Simulation summary

CdI2-type hafnium(IV) sulfide, Cl(i) defect; DD-RSH-CAM; distance from the Cl atom to its nearest neighbour, Hf (charge -1): 2.53 Å